Relaxed structures from a DFT study of interstitial O near the interface of Al2O3 on GaN(0001)

They can include metastable forms and reference structures, such as a clean host or a free molecule. Learned potentials proposed many of the starting structures, and made any amorphous part.

A periodic cell (Al52Ga75H4N75O80, charge +2, net moment 2 μB), relaxed in r2SCAN:
286
Lattice="11.4785 0 0 -0.4415 11.47 0 -0.3313 -0.3754 23.6772" pbc="T T T"
N 7.853 5.495 0.05
N 0.788 10.083 0.035
N 0.301 1.675 0.141
N 8.73 2.457 0.115
N 2.519 3.997 0.071
N 10.935 4.785 0.108
N 6.533 0.169 0.232
N 4.748 6.267 0.162
N 1.681 7.071 0.241
N 6.957 8.552 0.154
N 3.905 9.355 0.185
N 10.036 7.83 0.302
N 9.14 10.886 0.282
Ga 2.135 2.143 0.585
Ga 5.153 1.478 0.653
Ga 10.466 3.009 0.749
Ga 7.35 3.735 0.669
Ga 4.329 4.468 0.696
Ga 1.201 5.258 0.737
Ga 2.542 10.611 0.723
Ga 8.291 0.731 0.843
Ga 9.566 6.003 0.797
Ga 6.553 6.751 0.764
Ga 3.48 7.57 0.806
Ga 0.332 8.358 0.825
Ga 5.665 9.826 0.817
Ga 10.952 11.326 0.775
Ga 8.675 9.084 0.878
N 2.082 2.111 2.555
N 5.175 1.444 2.664
N 10.502 2.976 2.721
N 7.387 3.729 2.687
N 4.312 4.49 2.688
N 1.22 5.269 2.717
N 6.525 6.787 2.735
N 2.535 10.598 2.698
N 10.936 11.358 2.725
N 8.28 0.696 2.779
N 9.611 6.011 2.765
N 3.433 7.554 2.759
N 0.347 8.324 2.77
N 8.715 9.087 2.807
N 5.644 9.859 2.763
Ga 2.53 3.905 3.008
Ga 3.427 0.909 3.301
Ga 0.334 1.675 3.317
Ga 5.631 3.213 3.322
Ga 4.761 6.274 3.341
Ga 6.501 0.189 3.361
Ga 8.722 2.485 3.361
Ga 10.943 4.749 3.37
Ga 7.833 5.5 3.353
Ga 1.671 7.051 3.373
Ga 10.049 7.806 3.381
Ga 6.95 8.573 3.394
Ga 3.871 9.352 3.358
Ga 0.786 10.111 3.382
Ga 9.163 10.88 3.384
N 2.411 3.507 4.943
N 6.51 0.203 5.319
N 3.444 0.86 5.284
N 0.284 1.647 5.298
N 8.75 2.479 5.329
N 5.637 3.239 5.306
N 7.838 5.523 5.32
N 4.804 6.353 5.311
N 10.051 7.817 5.347
N 6.971 8.618 5.344
N 3.881 9.344 5.32
N 0.77 10.137 5.34
N 9.154 10.878 5.34
N 10.943 4.766 5.367
N 1.646 7.143 5.353
N 2.632 4.472 5.737
Ga 8.279 0.689 5.964
Ga 5.177 1.451 5.956
Ga 2.027 1.897 6.004
Ga 10.511 2.961 5.986
Ga 7.431 3.736 5.96
Ga 9.574 6.046 5.969
Ga 6.569 6.851 5.959
Ga 3.446 7.584 5.96
Ga 0.305 8.394 5.989
Ga 8.732 9.104 5.981
Ga 5.638 9.889 5.96
Ga 2.553 10.572 5.974
Ga 10.892 11.357 5.995
Ga 4.57 4.628 6.051
Ga 1.045 5.514 6.067
N 8.293 0.68 7.92
N 5.17 1.466 7.902
N 2.087 2.21 7.911
N 10.535 2.971 7.948
N 7.426 3.751 7.913
N 4.367 4.545 7.949
N 9.611 6.038 7.925
N 6.549 6.838 7.906
N 3.422 7.572 7.912
N 0.337 8.323 7.948
N 8.766 9.104 7.933
N 5.631 9.894 7.909
N 2.525 10.633 7.925
N -0.082 -0.082 7.952
O 1.177 5.323 8.027
Ga 2.641 3.942 8.542
Ga 6.982 8.642 8.542
Ga 6.512 0.212 8.572
Ga 3.437 0.925 8.604
Ga 8.736 2.45 8.562
Ga 5.672 3.22 8.557
Ga 7.83 5.545 8.584
Ga 4.793 6.35 8.552
Ga 10.053 7.81 8.617
Ga 3.873 9.386 8.559
Ga 0.78 10.109 8.636
Ga 9.186 10.89 8.604
Ga 0.334 1.671 8.661
Ga 10.789 4.734 8.66
Ga 1.698 7.187 8.66
N 6.484 0.267 10.514
N 3.397 0.937 10.542
N 8.747 2.465 10.491
N 5.637 3.259 10.464
N 2.595 3.994 10.471
N 7.817 5.547 10.537
N 4.787 6.346 10.451
N 6.987 8.684 10.467
N 3.852 9.39 10.488
N 9.216 10.9 10.543
N 0.344 1.644 10.632
N 10.876 4.754 10.579
N 1.7 7.046 10.583
N 10.068 7.765 10.558
N 0.797 10.028 10.588
Ga 1.227 5.229 11.025
Ga 7.401 3.731 11.08
Ga 4.387 4.573 11.089
Ga 6.521 6.889 11.111
Ga 3.501 7.615 11.132
Ga 8.768 9.127 11.127
Ga 5.632 9.942 11.092
Ga 8.276 0.68 11.202
Ga 5.143 1.527 11.203
Ga 2.121 2.22 11.207
Ga 10.475 2.926 11.186
Ga 2.534 10.62 11.227
Ga 9.529 6.044 11.319
Ga 0.327 8.257 11.296
Ga -0.514 11.276 11.331
H 8.305 0.622 12.732
O 1.112 5.046 12.84
O 7.321 3.366 12.887
O 4.786 4.795 12.917
O 6.594 7.408 12.862
O 3.891 7.534 12.916
O 9.082 8.971 12.943
O 5.322 10.029 12.894
O 4.749 1.966 12.965
O 1.845 2.475 13.023
O 10.405 3.017 13.098
O -0.246 10.715 13.112
O 2.548 10.828 13.091
O 9.041 6.139 13.154
O 0.229 7.852 13.171
Al 8.151 7.686 13.705
Al 5.611 3.32 13.768
Al 0.529 3.606 13.813
Al 5.305 8.421 13.839
Al 8.729 2.913 13.917
Al 4.055 6.083 13.931
Al 0.858 6.391 13.963
Al 4.145 10.932 13.975
Al 10.571 9.209 14.111
Al 1.139 11.12 14.337
Al 2.889 2.387 14.485
O 8.675 1.336 14.76
O -0.26 5.232 14.842
O 2.455 6.192 14.758
Al 9.359 5.746 14.941
O 6.97 8.648 14.873
O 5.564 0.496 15.015
O 4.14 3.606 14.993
O 4.259 9.451 14.992
O 5.093 6.878 15.082
O 9.644 7.638 15.113
O 3.093 0.72 15.182
O 0.452 0.77 15.221
O 6.677 2.989 15.229
O 8.982 4.037 15.198
O 0.706 9.588 15.234
O 9.45 10.267 15.241
O 1.408 3.129 15.338
Al 10.171 0.524 15.397
Al 7.049 1.186 15.607
O 7.543 5.968 15.669
Al 7.967 9.665 15.964
Al 6.51 7.34 16.151
Al 7.46 4.243 16.295
Al 4.527 0.858 16.509
Al 2.463 6.525 16.496
Al 0.66 2.023 16.648
O 7.264 11.116 16.579
Al 4.33 3.972 16.726
Al -0.111 5.142 16.653
Al 4.094 9.19 16.683
O 10.345 1.54 16.827
O 0.754 6.644 16.807
O 2.637 8.231 16.854
Al 0.966 9 16.884
O 9.758 5.843 16.97
Al 9.604 7.624 17.047
O 7.964 8.293 17.102
O 6.161 1.469 17.219
O 3.809 2.373 17.27
O 5.91 4.541 17.36
O 3.198 5.216 17.416
O 5.341 8.076 17.368
O 10.745 8.916 17.444
O 0.116 3.642 17.514
O 3.995 10.78 17.478
O 8.5 3.845 17.779
Al 9.514 2.462 18.043
Al 7.134 0.378 18.096
O 1.532 1.42 18.14
O 1.543 9.833 18.461
Al 9.056 5.373 18.713
O 8.489 1.188 18.773
Al 3.276 2.311 18.955
O 9.683 7.218 19.016
Al 5.071 7.682 19.075
Al 10.277 9.336 19.118
Al 1.54 -0.032 19.19
Al 5.882 4.639 19.187
O 5.912 10.796 19.265
O -0.627 11.049 19.294
Al 0.316 3.485 19.38
O 2.147 3.68 19.399
Al 2.916 5.332 19.377
O 4.637 6.014 19.423
O 1.646 6.646 19.436
O 3.744 8.816 19.437
O 8.689 10.136 19.386
Al 4.102 10.654 19.373
O 10.557 2.223 19.483
O 10.692 4.964 19.482
O 3.397 0.599 19.611
Al 1.937 8.45 19.649
Al 9.869 0.519 19.69
O 4.806 3.266 19.661
O 7.519 5.213 19.709
Al -0.214 6.68 19.839
O 6.503 8.091 19.945
Al 7.117 9.685 19.869
O 0.101 8.516 20.09
O 1.581 -0.295 21.128
O 6.721 2.064 21.342
O 0.522 3.616 21.317
O 3.027 5.161 21.31
O 3.988 10.615 21.327
O 9.332 0.642 21.423
Al 5.234 2.93 21.525
O 5.795 4.762 21.54
O 2.034 8.635 21.475
Al 3.171 0.448 21.645
O 3.407 2.285 21.559
O 8.941 3.854 21.58
Al 7.588 5.13 21.641
O 10.781 6.328 21.577
O 7.232 9.76 21.643
O 8.014 6.915 21.739
O 4.831 7.641 21.744
Al 2.23 3.645 21.827
O 10.02 9.264 21.758
Al 0.471 9.585 21.757
Al 8.334 2.131 21.896
Al 10.589 4.52 21.886
Al 6.628 8.07 21.885
Al 4.475 5.9 21.97
Al 3.663 8.997 21.999
Al 9.618 7.53 22.149
Al 8.756 10.48 22.135
H -0.107 1.271 22.8
H 6.238 -0.237 22.888
H 1.354 6.745 22.898
N 3.101 0.485 23.62
N 5.265 2.853 23.646

A periodic cell (Al52Ga75H4N75O80, charge +2, net moment 2 μB), relaxed in r2SCAN:
286
Lattice="11.4785 0 0 -0.4415 11.47 0 -0.3313 -0.3754 23.6772" pbc="T T T"
N 2.54 4.039 0.03
N 7.865 5.506 0.046
N 0.807 10.085 0.031
N 8.735 2.464 0.101
N 10.955 4.804 0.109
N 6.553 0.174 0.229
N 0.35 1.697 0.183
N 4.756 6.28 0.171
N 6.968 8.562 0.154
N 3.91 9.371 0.186
N 1.688 7.071 0.26
N 10.049 7.842 0.304
N 9.155 10.896 0.274
Ga 5.179 1.488 0.648
Ga 2.215 2.219 0.589
Ga 10.462 3.035 0.713
Ga 7.355 3.749 0.663
Ga 4.322 4.481 0.723
Ga 2.554 10.634 0.724
Ga 10.968 11.319 0.745
Ga 8.308 0.739 0.841
Ga 1.23 5.247 0.772
Ga 9.577 6.014 0.797
Ga 6.562 6.76 0.764
Ga 3.487 7.583 0.81
Ga 0.346 8.363 0.831
Ga 5.673 9.834 0.817
Ga 8.684 9.093 0.879
N 2.208 2.235 2.554
N 5.214 1.448 2.652
N 10.501 2.983 2.691
N 7.408 3.738 2.676
N 4.328 4.51 2.7
N 1.229 5.264 2.744
N 6.54 6.797 2.732
N 2.54 10.634 2.707
N 10.958 11.378 2.711
N 8.302 0.698 2.78
N 9.62 6.018 2.764
N 3.437 7.572 2.759
N 0.357 8.343 2.78
N 8.727 9.1 2.809
N 5.649 9.862 2.763
Ga 0.429 1.726 3.011
Ga 3.466 0.943 3.3
Ga 5.649 3.224 3.311
Ga 2.578 3.994 3.308
Ga 4.774 6.29 3.34
Ga 6.521 0.187 3.356
Ga 8.725 2.488 3.359
Ga 10.942 4.747 3.367
Ga 7.841 5.506 3.354
Ga 1.676 7.053 3.374
Ga 10.057 7.811 3.381
Ga 6.956 8.576 3.394
Ga 3.87 9.368 3.363
Ga 0.797 10.129 3.395
Ga 9.183 10.89 3.389
N 0.82 1.839 4.928
N 6.532 0.168 5.315
N 3.501 0.916 5.283
N 8.65 2.482 5.331
N 5.616 3.234 5.289
N 2.589 4.043 5.309
N 7.842 5.523 5.322
N 4.763 6.318 5.305
N 10.054 7.811 5.346
N 6.935 8.579 5.344
N 3.845 9.362 5.325
N 9.12 10.823 5.349
N 10.929 4.737 5.365
N 1.656 7.03 5.352
N 0.766 10.106 5.359
N 11.325 1.544 5.683
Ga 5.243 1.44 5.949
Ga 4.351 4.552 5.922
Ga 1.221 5.25 5.903
Ga 3.432 7.575 5.946
Ga 8.276 0.669 5.979
Ga 2.389 2.276 5.999
Ga 7.345 3.762 5.96
Ga 9.59 6.051 5.97
Ga 6.522 6.803 5.955
Ga 0.339 8.297 5.989
Ga 8.688 9.048 5.985
Ga 5.618 9.868 5.959
Ga 2.537 10.635 5.98
Ga 10.259 3.111 6.121
Ga 10.824 11.118 6.138
N 8.282 0.67 7.935
N 5.161 1.456 7.897
N 2.076 2.21 7.908
N 7.394 3.746 7.917
N 4.292 4.524 7.87
N 9.602 6.029 7.926
N 6.529 6.815 7.901
N 3.41 7.564 7.899
N 0.333 8.292 7.948
N 8.744 9.085 7.939
N 5.617 9.882 7.908
N 2.509 10.628 7.929
N 10.476 2.988 8.024
O 1.202 5.254 7.961
N -0.548 11.321 8.035
Ga 5.621 3.233 8.526
Ga 4.764 6.309 8.511
Ga 6.955 8.617 8.541
Ga 3.857 9.37 8.55
Ga 6.491 0.2 8.577
Ga 3.419 0.915 8.601
Ga 0.318 1.654 8.628
Ga 8.679 2.44 8.61
Ga 2.613 3.937 8.581
Ga 7.817 5.536 8.584
Ga 1.689 7.126 8.619
Ga 10.042 7.799 8.619
Ga 10.805 4.757 8.673
Ga 0.791 10.062 8.67
Ga 9.142 10.863 8.652
N 5.612 3.256 10.444
N 4.77 6.324 10.423
N 6.461 0.258 10.516
N 3.38 0.925 10.54
N 8.718 2.449 10.527
N 2.58 3.98 10.496
N 7.805 5.538 10.538
N 6.969 8.672 10.465
N 3.836 9.377 10.48
N 0.326 1.631 10.613
N 10.87 4.753 10.591
N 1.687 7.022 10.558
N 10.053 7.756 10.56
N 0.79 10.006 10.609
N 9.186 10.889 10.578
Ga 1.218 5.22 11.042
Ga 7.373 3.728 11.082
Ga 4.372 4.565 11.093
Ga 6.499 6.877 11.103
Ga 3.488 7.596 11.109
Ga 8.748 9.108 11.139
Ga 5.612 9.93 11.087
Ga 8.242 0.666 11.236
Ga 5.121 1.526 11.195
Ga 2.099 2.201 11.206
Ga 10.462 2.916 11.181
Ga 2.527 10.606 11.234
Ga 9.515 6.036 11.324
Ga 0.319 8.233 11.293
Ga -0.528 11.264 11.333
H 8.238 0.591 12.763
O 7.304 3.366 12.889
O 4.783 4.795 12.916
O 1.115 5.036 12.854
O 6.583 7.401 12.856
O 3.884 7.526 12.898
O 9.073 8.959 12.95
O 5.308 10.026 12.89
O 4.73 1.972 12.961
O 1.828 2.453 13.021
O 10.398 3.014 13.096
O -0.257 10.714 13.117
O 2.541 10.825 13.094
O 9.033 6.132 13.158
O 0.225 7.839 13.167
Al 8.137 7.675 13.706
Al 5.603 3.319 13.77
Al 0.524 3.594 13.815
Al 5.294 8.42 13.832
Al 8.72 2.918 13.916
Al 4.051 6.084 13.924
Al 0.855 6.386 13.97
Al 4.137 10.934 13.978
Al 10.564 9.202 14.113
Al 1.132 11.113 14.338
Al 2.892 2.378 14.472
O 8.676 1.341 14.761
O -0.263 5.231 14.849
O 2.455 6.194 14.757
Al 9.36 5.748 14.945
O 6.964 8.647 14.867
O 5.565 0.499 15.01
O 4.137 3.6 14.992
O 4.254 9.451 14.99
O 5.086 6.881 15.077
O 9.645 7.639 15.115
O 3.099 0.716 15.181
O 0.455 0.763 15.231
O 6.675 2.99 15.228
O 8.977 4.041 15.197
O 0.703 9.577 15.23
O 9.447 10.27 15.24
O 1.413 3.122 15.332
Al 10.173 0.527 15.399
Al 7.049 1.188 15.605
O 7.541 5.974 15.667
Al 7.962 9.666 15.957
Al 6.505 7.344 16.146
Al 7.456 4.248 16.293
Al 4.528 0.863 16.507
Al 2.468 6.532 16.493
Al 0.666 2.03 16.649
O 7.262 11.118 16.576
Al 4.327 3.973 16.723
Al -0.107 5.157 16.657
Al 4.096 9.197 16.683
O 10.347 1.558 16.821
O 0.753 6.667 16.793
O 2.643 8.235 16.856
Al 0.963 8.986 16.88
O 9.759 5.849 16.972
Al 9.601 7.632 17.047
O 7.961 8.298 17.099
O 6.163 1.473 17.216
O 3.81 2.376 17.275
O 5.908 4.545 17.354
O 3.194 5.218 17.412
O 5.344 8.083 17.363
O 10.742 8.924 17.442
O 0.136 3.657 17.512
O 4.001 10.787 17.477
O 8.498 3.853 17.778
Al 9.508 2.468 18.039
Al 7.135 0.381 18.092
O 1.532 1.43 18.145
O 1.544 9.836 18.455
Al 9.059 5.381 18.713
O 8.491 1.189 18.768
Al 3.288 2.321 18.964
O 9.685 7.227 19.016
Al 5.079 7.691 19.071
Al 10.283 9.345 19.116
Al 1.547 -0.027 19.186
Al 5.887 4.649 19.182
O 5.917 10.8 19.264
O -0.621 11.057 19.293
Al 0.32 3.492 19.375
O 2.156 3.689 19.411
Al 2.924 5.346 19.371
O 4.646 6.023 19.406
O 1.648 6.655 19.423
O 3.751 8.823 19.434
O 8.696 10.143 19.388
Al 4.108 10.66 19.372
O 10.555 2.235 19.475
O 10.698 4.975 19.476
O 3.403 0.603 19.608
Al 1.945 8.458 19.643
Al 9.875 0.528 19.686
O 4.815 3.278 19.66
O 7.524 5.221 19.708
Al -0.21 6.69 19.835
O 6.51 8.098 19.944
Al 7.123 9.69 19.867
O 0.108 8.524 20.088
O 1.59 -0.288 21.128
O 6.726 2.079 21.338
O 0.524 3.623 21.309
O 3.037 5.187 21.296
O 3.995 10.623 21.326
O 9.339 0.652 21.418
O 3.414 2.296 21.548
Al 5.239 2.946 21.53
O 5.8 4.777 21.542
O 2.044 8.639 21.47
Al 3.18 0.459 21.642
O 8.952 3.867 21.581
Al 7.595 5.142 21.64
O 10.791 6.34 21.575
O 7.238 9.769 21.641
O 8.025 6.927 21.738
O 4.839 7.651 21.746
Al 2.24 3.668 21.798
O 10.03 9.274 21.758
Al 0.483 9.588 21.752
Al 8.34 2.142 21.885
Al 10.601 4.535 21.888
Al 6.636 8.078 21.885
Al 4.481 5.911 21.982
Al 3.669 9.006 22
Al 8.763 10.489 22.125
Al 9.628 7.54 22.151
H -0.027 1.297 22.837
H 6.262 -0.237 22.884
H 1.353 6.728 22.916
N 3.12 0.504 23.619
N 5.268 2.872 23.649

A periodic cell (Al52Ga75H4N75O80, charge +2, net moment 2 μB), relaxed in r2SCAN:
286
Lattice="11.4785 0 0 -0.4415 11.47 0 -0.3313 -0.3754 23.6772" pbc="T T T"
N 7.839 5.506 0.04
N 0.785 10.109 0.039
N 8.729 2.466 0.109
N 2.512 4.021 0.071
N 10.911 4.797 0.074
N 6.531 0.18 0.234
N 0.319 1.698 0.171
N 4.74 6.278 0.162
N 1.675 7.108 0.207
N 6.953 8.563 0.157
N 3.898 9.372 0.188
N 10.03 7.847 0.295
N 9.145 10.903 0.288
Ga 2.145 2.184 0.637
Ga 5.153 1.488 0.662
Ga 10.464 3.025 0.741
Ga 7.348 3.745 0.663
Ga 4.324 4.478 0.699
Ga 1.174 5.298 0.678
Ga 2.538 10.632 0.733
Ga 8.29 0.743 0.845
Ga 9.553 6.019 0.778
Ga 6.543 6.762 0.765
Ga 3.473 7.583 0.8
Ga 0.324 8.383 0.816
Ga 5.66 9.837 0.819
Ga 10.954 11.352 0.789
Ga 8.671 9.099 0.879
N 2.106 2.199 2.639
N 1.153 5.341 2.628
N 5.18 1.445 2.67
N 10.504 2.986 2.714
N 7.392 3.734 2.677
N 4.309 4.493 2.692
N 9.582 6.035 2.743
N 6.509 6.794 2.736
N 2.535 10.627 2.709
N 10.946 11.398 2.742
N 8.281 0.703 2.779
N 3.425 7.562 2.753
N 0.333 8.361 2.761
N 8.709 9.106 2.808
N 5.639 9.862 2.763
Ga 2.488 4.034 3.012
Ga 3.434 0.937 3.329
Ga 0.354 1.714 3.345
Ga 5.642 3.21 3.319
Ga 10.907 4.773 3.335
Ga 7.818 5.506 3.347
Ga 4.748 6.272 3.344
Ga 1.65 7.081 3.345
Ga 6.506 0.187 3.364
Ga 8.727 2.49 3.358
Ga 10.04 7.82 3.372
Ga 6.946 8.576 3.394
Ga 3.866 9.359 3.359
Ga 0.786 10.136 3.389
Ga 9.171 10.896 3.386
N 2.172 4.315 4.956
N 6.532 0.166 5.322
N 3.468 0.841 5.304
N 0.373 1.696 5.327
N 8.787 2.452 5.326
N 5.739 3.176 5.296
N 10.848 4.772 5.334
N 7.815 5.515 5.314
N 4.755 6.264 5.318
N 1.634 7.132 5.334
N 10.047 7.818 5.338
N 6.965 8.588 5.345
N 3.884 9.309 5.321
N 0.779 10.136 5.346
N 9.181 10.88 5.343
N 2.921 3.612 5.697
Ga 0.988 5.485 5.948
Ga 11.363 -0.09 5.997
Ga 8.294 0.674 5.966
Ga 5.212 1.417 5.961
Ga 10.532 2.958 5.985
Ga 7.483 3.715 5.959
Ga 4.621 4.512 6.045
Ga 9.537 6.06 5.964
Ga 6.533 6.818 5.955
Ga 3.435 7.543 5.955
Ga 0.301 8.389 5.986
Ga 8.732 9.101 5.975
Ga 5.639 9.861 5.962
Ga 2.566 10.549 5.978
Ga 2.1 1.888 6.108
N 8.301 0.662 7.922
N 5.179 1.44 7.91
N 10.547 2.947 7.949
N 7.439 3.732 7.914
N 4.371 4.517 7.942
O 1.223 5.257 7.907
N 9.616 6.022 7.919
N 6.549 6.813 7.902
N 3.428 7.545 7.904
N 0.341 8.297 7.942
N 8.767 9.085 7.928
N 5.635 9.871 7.912
N 2.535 10.602 7.931
N -0.076 -0.105 7.956
N 2.09 2.142 8.013
Ga 2.655 3.898 8.549
Ga 4.794 6.319 8.544
Ga 6.985 8.617 8.539
Ga 6.523 0.188 8.576
Ga 3.459 0.878 8.642
Ga 8.746 2.431 8.566
Ga 5.684 3.195 8.56
Ga 10.804 4.713 8.634
Ga 7.836 5.526 8.584
Ga 1.702 7.142 8.623
Ga 10.056 7.792 8.612
Ga 3.879 9.354 8.56
Ga 0.788 10.084 8.638
Ga 9.192 10.867 8.601
Ga 0.329 1.637 8.694
N 4.792 6.321 10.445
N 6.494 0.245 10.519
N 8.754 2.446 10.495
N 5.644 3.237 10.467
N 2.603 3.973 10.476
N 7.822 5.528 10.537
N 6.991 8.662 10.464
N 3.856 9.364 10.489
N 9.222 10.879 10.54
N 3.413 0.906 10.573
N 10.887 4.737 10.558
N 1.701 7.017 10.553
N 10.07 7.747 10.552
N 0.802 10.007 10.591
N 0.344 1.62 10.658
Ga 1.234 5.207 11.021
Ga 7.408 3.713 11.081
Ga 4.394 4.552 11.089
Ga 6.523 6.87 11.11
Ga 3.503 7.587 11.121
Ga 8.771 9.107 11.124
Ga 5.636 9.919 11.091
Ga 8.286 0.659 11.204
Ga 5.157 1.505 11.216
Ga 2.128 2.195 11.215
Ga 10.48 2.913 11.189
Ga 2.539 10.589 11.242
Ga 9.535 6.028 11.312
Ga 0.332 8.232 11.282
Ga -0.512 11.253 11.339
H 8.32 0.603 12.735
O 1.112 5.038 12.836
O 7.326 3.356 12.889
O 4.794 4.784 12.916
O 6.592 7.394 12.861
O 3.888 7.516 12.909
O 9.083 8.959 12.94
O 5.319 10.016 12.893
O 4.76 1.954 12.972
O 1.851 2.469 13.028
O 10.408 3.016 13.1
O 9.045 6.128 13.149
O -0.246 10.703 13.119
O 2.547 10.809 13.104
O 0.235 7.841 13.159
Al 8.149 7.675 13.703
Al 5.615 3.313 13.77
Al 0.533 3.599 13.813
Al 5.301 8.409 13.838
Al 8.733 2.909 13.919
Al 4.057 6.069 13.93
Al 0.861 6.385 13.957
Al 4.147 10.923 13.979
Al 10.57 9.198 14.11
Al 1.139 11.107 14.345
Al 2.889 2.381 14.493
O 8.675 1.331 14.761
O -0.256 5.23 14.842
O 2.455 6.184 14.756
Al 9.363 5.74 14.939
O 6.968 8.64 14.869
O 5.567 0.486 15.019
O 4.139 3.605 14.993
O 4.261 9.441 14.994
O 5.09 6.869 15.082
O 9.646 7.632 15.11
O 3.096 0.715 15.188
O 0.454 0.76 15.229
O 6.677 2.985 15.232
O 8.984 4.033 15.2
O 0.704 9.572 15.235
O 9.448 10.261 15.239
O 1.407 3.124 15.34
Al 10.172 0.518 15.4
Al 7.049 1.182 15.609
O 7.544 5.965 15.666
Al 7.962 9.66 15.961
Al 6.508 7.336 16.151
Al 7.459 4.243 16.295
Al 4.528 0.856 16.511
Al 2.467 6.526 16.492
Al 0.658 2.024 16.649
O 7.264 11.112 16.582
Al 4.328 3.972 16.726
Al -0.107 5.148 16.651
Al 4.095 9.19 16.686
O 10.344 1.546 16.824
O 0.755 6.654 16.801
O 2.641 8.23 16.858
Al 0.962 8.983 16.885
O 9.761 5.84 16.97
Al 9.601 7.621 17.047
O 7.961 8.288 17.099
O 6.161 1.467 17.22
O 3.808 2.372 17.269
O 5.907 4.544 17.358
O 3.195 5.215 17.415
O 5.341 8.075 17.37
O 10.739 8.915 17.443
O 0.117 3.65 17.515
O 3.996 10.78 17.482
O 8.496 3.848 17.781
Al 9.51 2.465 18.041
Al 7.133 0.377 18.098
O 1.529 1.427 18.142
O 1.537 9.834 18.459
Al 9.051 5.375 18.714
O 8.488 1.19 18.771
Al 3.274 2.315 18.954
O 9.678 7.213 19.012
Al 5.067 7.69 19.078
Al 10.277 9.347 19.114
Al 1.541 -0.028 19.188
Al 5.875 4.646 19.186
O 5.91 10.802 19.273
O -0.628 11.056 19.292
Al 0.317 3.485 19.378
O 2.145 3.684 19.398
Al 2.911 5.337 19.377
O 4.631 6.021 19.422
O 1.639 6.651 19.435
O 3.741 8.824 19.445
O 8.687 10.14 19.382
Al 4.099 10.662 19.379
O 10.555 2.226 19.479
O 10.683 4.96 19.499
O 3.393 0.604 19.61
Al 9.867 0.525 19.691
O 4.801 3.271 19.659
O 7.51 5.225 19.704
Al 1.931 8.457 19.651
Al -0.22 6.687 19.838
Al 7.117 9.692 19.875
O 6.497 8.102 19.95
O 0.094 8.521 20.088
O 1.576 -0.281 21.132
O 6.71 2.061 21.344
O 0.518 3.615 21.314
O 3.021 5.168 21.308
O 3.979 10.629 21.337
O 9.328 0.65 21.421
Al 5.227 2.936 21.525
O 5.785 4.768 21.535
O 2.026 8.647 21.476
O 3.402 2.293 21.561
O 8.921 3.858 21.562
Al 7.577 5.141 21.637
O 10.773 6.339 21.571
O 7.236 9.768 21.648
Al 3.161 0.462 21.658
O 8.008 6.925 21.736
O 4.824 7.651 21.749
Al 2.225 3.651 21.828
O 10.02 9.278 21.758
Al 0.464 9.601 21.761
Al 8.325 2.136 21.892
Al 10.572 4.526 21.851
Al 6.623 8.079 21.89
Al 4.468 5.907 21.969
Al 3.655 9.009 22.003
Al 9.613 7.543 22.143
Al 8.758 10.493 22.142
H -0.053 1.295 22.826
H 6.235 -0.224 22.89
H 1.36 6.812 22.866
N 3.09 0.512 23.643
N 5.26 2.863 23.648
